DFT results

According to DFT-HSE06, triclinic YS2Br2 (P-1, no. 2) has a calculated min. direct gap of 2.45 eV and a calculated E_gap with SO coupling of 2.39 eV.
At the r2SCAN+rVV10 level, trigonal NaTlNpCl6 (P-31c, no. 163) shows a valence band effective density of states Nv at room temperature of 6.1e+20 cm⁻³, an energy separation to the next valence band of the same spin of 0.00 eV and an energy spacing ΔE between the α- and β-spin valence-band tops of 0.24 eV.
At the DFT-r2SCAN level, cubic CaTl3 (Pm-3m, no. 221) shows a g(EF) of 0.48 per eV per atom.
At the r2SCAN+rVV10 level, Ca3AgBi2 (Pnma) shows a Vzz at the Ag nucleus of 9.38 ×10²¹ V/m² and an Ag quadrupolar asymmetry parameter ηQ of 0.26.
According to DFT-r2SCAN, cubic TaMoMn4 (F-43m, no. 216) (remark: With all its spins parallel, the crystal lies 110 meV per spin above this order in r2SCAN, which is far less than in the model. So its spins don't follow the model, and none of these values can be relied on) has a ⟨μ_spin(Mn)⟩ including induced moments of 2.73 μ_B.
According to r2SCAN+rVV10, monoclinic Rb3K4AgCl8 (C2/m, no. 12) has a Rb 4p orbital occupancy per atom of 6.0, a VBM-referenced center of mass of the occupied Rb 4p partial DOS of -9.09 eV, a K 3p orbital occupancy per atom of 6.0, a VBM-referenced center of mass of the occupied K 3p partial DOS of -11.89 eV, an Ag 4d orbital occupancy per atom of 10 and a VBM-referenced center of mass of the occupied Ag 4d partial DOS of -1.29 eV.
According to DFT-r2SCAN, hexagonal ScRh6GeP3 (P-6, no. 174) has a size of the Ge NMR quadrupolar coupling CQ of 2.09 MHz, a max. NQR freq. (Ge) of 0.349 MHz, a Vzz at the P nucleus of 4.10 ×10²¹ V/m² and a P quadrupolar asymmetry parameter ηQ of 0.85.
According to DFT-r2SCAN, orthorhombic TaW3Mo4 (Pmmm, no. 47) has an Im ε_inter at ħω = 0.5 eV of 28, an Im ε_inter at ħω = 0.75 eV of 22, an Im ε_inter at ħω = 1 eV of 28, an Im ε_inter at ħω = 1.25 eV of 34, an Im ε_inter at ħω = 1.5 eV of 34 and an Im ε_inter at ħω = 2 eV of 23.
According to DFT-r2SCAN, monoclinic ZrTa5Ru6 (P2/m, no. 10) has a Zr 4d orbital occupancy per atom of 3.0, a Zr 4d-band center vs. EF (occupied states) of -3.38 eV, a Ta 5d orbital occupancy per atom of 3.8, a Ta 5d-band center vs. EF (occupied states) of -3.19 eV, a Ru 4d orbital occupancy per atom of 7.3 and a Ru 4d-band center vs. EF (occupied states) of -3.20 eV.
According to DFT-HSE06, rhombohedral CsAg2Sb (R-3m, no. 166) has a calculated E_gap with SO coupling of 0.00 eV.
According to DFT-r2SCAN, orthorhombic Hf2PdPt (Pmn2_1, no. 31) has a first-neighbor distance r(Hf–Pd) of 2.73 angstrom and a first-neighbor distance r(Hf–Pt) of 2.77 angstrom.
According to DFT-r2SCAN, ScFe2Si2 (I4/mmm) has a shear modulus of 62.7 GPa, an E of 163 GPa, a Poisson coefficient of 0.30, a volumetric mass density of 4.92 g cm⁻³, a B of 133 GPa and a universal anisotropy index (5G_V/GR + KV/KR − 6) of 1.9.
According to r2SCAN shifted to the HSE06 gap, trigonal LaCu3S3 (P-31m, no. 162) has a n(E ⊥ c) at 589 nm of 3.14 and a refractive index for 589 nm light polarised parallel to the c-axis of 3.43.
According to DFT-r2SCAN, orthorhombic RbGaH2 (Pnma, no. 62) has an effective electron mass in the b direction of 0.11 mₑ, an electron effective mass along the a axis of 0.63 mₑ and an electron effective mass along c of 1.4 mₑ.
According to r2SCAN+rVV10, orthorhombic K8P2S (Immm, no. 71) has a cell volume per atom of 31.3 Å³ per atom.
At the DFT-r2SCAN level, monoclinic Sc6C2O3N (C2/m, no. 12) shows a spectral extent of optical hyperbolicity of 0.00 eV and a mean imaginary dielectric constant ε₂ due to interband transitions at wavelengths of 800 to 2500 nm of 0.18.
At the DFT-r2SCAN level, orthorhombic YNi4Ga (Cmmm, no. 65) shows an average Bader volume of Y of 14.4 Å^3, an average Bader volume of Ni of 13.6 Å^3 and an average Bader volume of Ga of 14.0 Å^3.
According to DFT-r2SCAN, tetragonal Y2Ru5ZnB2 (P4/mbm, no. 127) has an unscreened Drude ħω_p of 3.72 eV, a minimum principal-axis bare plasma energy ħω_p,min of 2.54 eV, a lowest plasmon energy ħω_pl of 13.46 eV, a LSPR quality factor −ε′/ε″ (λ = 633 nm) of 0.31, a fraction of incident sunlight absorbed by an opaque specimen of 40 % and a visible light transmittance of a 10 nm film of 32 %.
At the DFT-r2SCAN level, orthorhombic Sr2AgSn6 (Amm2, no. 38) shows a volume-normalised absorption cross-section of a small spherical particle in water over 400–700 nm of 20 μm²/μm³ and a volume-normalised absorption cross-section of a small spherical particle in water over 700–1350 nm of 3.6 μm²/μm³.
At the DFT-r2SCAN level, hexagonal Zr4InGeN2 (P-6m2, no. 187) shows a spectral reflectance R(λ) at 450 nm of 53 %, a spectral reflectance R(λ) at 550 nm of 53 %, a spectral reflectance R(λ) at 633 nm of 54 % and a spectral reflectance R(λ) at 650 nm of 54 %.
According to DFT-r2SCAN, trigonal LaAl(PO4)2 (P-3, no. 147) has a P 3p orbital occupancy per atom of 1.0, a VBM-referenced center of mass of the occupied P 3p partial DOS of -5.02 eV, an O 2p orbital occupancy per atom of 5.0 and a VBM-referenced center of mass of the occupied O 2p partial DOS of -2.64 eV.
According to DFT-r2SCAN, monoclinic Ca2RuOsO6 (P2_1/m, no. 11) has a m(Ru) of 0.88 μ_B and a m(Os) of 1.18 μ_B.
According to DFT-r2SCAN, tetragonal Gd2Sc2Ga2O (I4/mmm, no. 139) has a worst-axis ρ0λ of 101 ×10⁻¹⁶ Ω m².
According to DFT-HSE06, P2S7 (P-1) has a calculated E_gap of 2.73 eV.
According to DFT-r2SCAN, Ca2MgIr3Ge4 (P-4m2) has a D(EF) with spin-orbit interaction of 0.51 per eV per atom.
According to DFT-r2SCAN, tetragonal HfRu2Zn (P4/mmm, no. 123) has an Im ε_inter at ħω = 0.5 eV of 65, an Im ε_inter at ħω = 0.75 eV of 50, an Im ε_inter at ħω = 1 eV of 33, an Im ε_inter at ħω = 1.25 eV of 22, an Im ε_inter at ħω = 1.5 eV of 15 and an Im ε_inter at ħω = 2 eV of 8.5.
According to DFT-r2SCAN, orthorhombic Y6Ir5Au (Cmmm, no. 65) has an average Bader volume of Y of 13.9 Å^3, an average Bader volume of Ir of 27.1 Å^3 and an average Bader volume of Au of 25.9 Å^3.
According to r2SCAN+rVV10, tetragonal SrLa2Bi2 (P4/mbm, no. 127) has a heat of formation of -1.06 eV per atom.
According to DFT-r2SCAN, hexagonal ZrTi5Sn3 (P6_3/mcm, no. 193) has a N_4d(EF) of Zr in states/(eV·Zr atom) of 0.085, a N_3d(EF) of Ti in states/(eV·Ti atom) of 0.14, a N_5s(EF) of Sn in states/(eV·Sn atom) of 0.002 and a N_5p(EF) of Sn in states/(eV·Sn atom) of 0.014.
According to r2SCAN+rVV10, Zn2TeSe (P3m1) has an electron density-of-states effective mass of 0.14 mₑ, a NC (300 K) of 1.3e+18 cm⁻³, an E_CB2 − E_CB1 of 1.67 eV, a hole effective mass of 0.66 mₑ, a hole DOS mass mdh of 1.2 mₑ and a valence band effective density of states Nv at room temperature of 3.4e+19 cm⁻³.
According to DFT-r2SCAN, cubic PdPtAgSn (F-43m, no. 216) has a Sn 5s orbital occupancy per atom of 1.4, a Sn 5s-band center vs. EF (occupied states) of -8.42 eV, a Sn 5p orbital occupancy per atom of 2.8 and a Sn 5p-band center vs. EF (occupied states) of -4.23 eV.
At the DFT-r2SCAN level, orthorhombic La5IrSn2 (Pbam, no. 55) shows a first-neighbor distance r(La–Ir) of 2.73 angstrom and a first-neighbor distance r(La–Sn) of 3.32 angstrom.